Q: What does rev-vdW-DF2//r2SCAN+rVV10 give for MoF6 adsorbed on a full inhibitor layer of acetic acid (bound by AcOH → C2H3O2* + ½ H2; 7.4 per nm²), less one molecule per cell, on pristine W(110) (slab cell with a surface area of 1.48 nm²) (remark: not checked against measurements; the adsorbed precursor is ionized, so this holds only at about one per cell)?
A: The molecular adsorption energy (negative if bound) is -1.58 eV.

Q: What does r2SCAN ΔSCF give for an In atom (with a share of the trapped electrons; neighbours O at 2.11, 2.15 and 2.18 Å; nearest metal Zn at 2.60 Å; 2.73 Å from the defect) at interstitial H (charge -1; as a hydroxyl; nearest metals Ga at 2.5 Å, Zn at 2.5 Å, In at 2.7 Å, Zn at 3.0 Å and In at 3.1 Å) in a-InGaZnO4 at a low density of 5.24 g/cm³ (remark: not checked against measurements; a learned potential made the glass; it may ionize in a larger cell; metals trap two of the electrons, and in HSE06 such forms are almost never as stable as charge +1; includes a lasting rearrangement of the glass; without the cell's charged background, about 0.2 eV higher per unit of positive charge)?
A: The core-level In 3d binding-energy shift (relative to its element's mean in the defect-free film) is -0.69 eV.

Task: estimate the r2SCAN result for a free-standing 3.07 nm thick (111) film of Al3Sc (scandium trialuminide) (space group Pm-3m, cubic) (13 layers of atoms, upper face decorated with ordered nitrogen adatoms at an areal density of 3.5 nm⁻²) (remark: not checked against measurements).
Answer: adsorption energy per N atom (against ½ N2, negative if bound, without zero-point energy) -1.40 eV

Task: estimate the scalar-relativistic CCSD(T) result for the Na + Si system (two neutral atoms in free space) (most stable electronic state found, E = 0 for the dissociated atoms) (remark: not checked against measurements).
Answer: interaction energy (0.1 Å apart) 11452.1 eV, interaction energy (0.125 Å apart) 8043.7 eV, interaction energy (0.15 Å apart) 5944.7 eV, interaction energy (0.2 Å apart) 3536.2 eV, interaction energy (0.25 Å apart) 2235.1 eV and interaction energy (0.3 Å apart) 1479.7 eV

Task: estimate the scalar-relativistic r2SCAN result for the P + Br system (two neutral atoms in free space) (interaction energy as a fraction of the bare internuclear repulsion, lowest state identified) (remark: not checked against measurements).
Answer: screening function (1.1 Å apart) 0.00962, screening function (1.2 Å apart) 0.00677, screening function (1.3 Å apart) 0.00456, screening function (1.4 Å apart) 0.00290, screening function (1.5 Å apart) 0.00168 and screening function (1.6 Å apart) 0.000795

Task: estimate the RPBE result for Mo (molybdenum) (space group Im-3m, cubic) (tensile axis ∥ [211], all other σij = 0) (remark: not checked against measurements).
Answer: engineering tensile strain at the peak stress 19.2 %

Q: What does HISS give for the O-site N dopant in amorphous InGaZnO (In/Ga/Zn = 3/1/1) (O site originally coordinated by Ga (2.00 Å) and three In (2.19, 2.32 and 2.34 Å)) (remark: a learned potential made the glass; not checked against measurements, and a related check on crystals missed; one site in one model)?
A: The transition level below conduction band (+1/-1) is 1.13 eV and the transition level above valence band (+1/-1) is 2.17 eV.

Task: estimate the LC-ωPBE-D3(BJ)/SMD//B3LYP-D4 result for Si-Ge bond rupture by the HF2⁻ anion in aqueous media for the native-oxide-capped SiGe cluster model Si(OSiH3)2(GeH3)-GeH3 (associative attack at 1 molar etchant, with 3 more water molecules included explicitly) (remark: this method missed its lab check; ωB97M-V's barriers for Ge and SiGe are far above those from measured etch rates).
Answer: Gibbs energy barrier at 25 °C (largest rise from the reactants or any minimum reached first) 64.7 kJ/mol and log10 of the Eyring rate per bond in s⁻¹ (25 °C, 1 mol/L of etchant) 1.5